Simulation summary

## monoclinic Hf2ZrNbN4 (#10), -1.2% biaxial strain in the (001) plane
DFT (PBE) results
lattice constant a: 5.463 Å
lattice constant b: 3.153 Å
lattice constant c: 5.612 Å
density: 10.85 g/cm³
mean distance to the nearest neighbour: 2.235 Å
shortest distance from Hf to its first shell of neighbours: 2.217 Å